Calculated properties

Calculations on WGeSi [No. 107] with DFT-PBE yield a formation energy of -0.10 eV/atom. Calculations on PtSiCSn [P3m1] with DFT (r2SCAN) (remark: doubtful: it includes the strain energy of another functional's geometry) yield a formation energy of 0.10 eV/atom. Calculations on ordered W5Ge0.5Si2.5 [No. 42] with PET-MAD-S 1.6 (machine-learned potential) yield a formation energy of -0.10 eV/atom. Calculations on Ta3SiC4 [No. 215] with PET-OMAD-S (machine-learned potential) yield a formation energy of 0.08 eV/atom. With SevenNet-0 (machine-learned potential), we obtain for L12-ordered Fe3Pd a formation energy of -0.03 eV/atom. With DFT-PBEsol, we obtain for ZrCo6Ge4Si2 [No. 187] a formation energy of -0.51 eV/atom. Calculations on Ge3As4 [I-43d] with rSCAN (remark: doubtful: it includes the strain energy of another functional's geometry) yield a formation energy of 0.17 eV/atom. Calculations on V6PtSi [No. 200] with DFT-PBE yield a formation energy of -0.45 eV/atom. With DFT-PBEsol, we obtain for bismuth iron oxide [No. 160] (remark: doubtful) a formation energy of -1.24 eV/atom. Calculations on ordered GeS1.5Te0.5 [No. 166] with DFT-PBE yield a formation energy of -0.19 eV/atom. Calculations on BAl2PAs2 [Imm2] with DFT-PBE yield a formation energy of -0.24 eV/atom. Calculations on WRu3O8 [No. 65] with DFT-PBE yield a formation energy of -1.32 eV/atom. With DFT-PBEsol, we obtain for VSiC2 [No. 6] a formation energy of -0.12 eV/atom. With DFT-PBE, we obtain for Cd2SSe [R-3m] a formation energy of -0.48 eV/atom. Calculations on NaPt3Al [No. 191] with PW91 yield a formation energy of -0.61 eV/atom. Calculations on Co2RuNi [No. 65] with revTPSS (remark: doubtful: it includes the strain energy of another functional's geometry) yield a formation energy of 0.16 eV/atom. With DFT-PBE, we obtain for ordered CoGe0.4Si0.6 [No. 12] (remark: doubtful: it includes the strain energy of another functional's geometry) a formation energy of -0.22 eV/atom. With PBE+D3(BJ), we obtain for ZrPtSe4 [No. 164] a formation energy of -0.86 eV/atom. Calculations on LaWAs3 [No. 167] with PET-OMat-S (machine-learned potential) yield a formation energy of -0.34 eV/atom. With DFT-PBE, we obtain for MnNiTi2O6 [No. 146] (remark: not the ground state; doubtful: it includes the strain energy of another functional's geometry) a formation energy of -2.41 eV/atom. Calculations on AlB4N4P [R3m] with DFT (LDA) (remark: doubtful: it includes the strain energy of another functional's geometry) yield a formation energy of -1.14 eV/atom. Calculations on KBi4O6I [No. 191] with DFT (r2SCAN) yield a formation energy of -1.22 eV/atom. With DFT-PBE, we obtain for ZrGeSi2O8 [No. 5] (remark: doubtful: it includes the strain energy of another functional's geometry) a formation energy of -2.59 eV/atom. With rev-vdW-DF2, we obtain for SnMoS4 [No. 156] a formation energy of -0.53 eV/atom. Calculations on Pb2FeSnO6 [No. 123] with DFT-PBEsol yield a formation energy of -1.31 eV/atom. With PET-OMat-S+D3(BJ) (machine-learned potential), we obtain for KBaI3 [No. 62] a formation energy of -1.93 eV/atom. With PBE+D3(BJ), we obtain for BiTaC2 [No. 186] a formation energy of 0.70 eV/atom. With DFT-PBEsol, we obtain for MoFeB [No. 189] a formation energy of -0.44 eV/atom. Calculations on Lu4P2O3 [No. 187] with SevenNet-0+D3(BJ) (machine-learned potential) yield a formation energy of -2.50 eV/atom. With DFT-PBEsol, we obtain for V2SiGe [Pmmm] a formation energy of -0.26 eV/atom. With LAK, we obtain for 51R-carborundum [No. 160] (remark: doubtful: it includes the strain energy of another functional's geometry) a formation energy of -0.30 eV/atom. Experiment gives SiC (cubic, F-43m) a formation enthalpy of -65 kJ/mol. With optB88-vdW, we obtain for WZr3SeTe7 [No. 6] a formation energy of -0.74 eV/atom.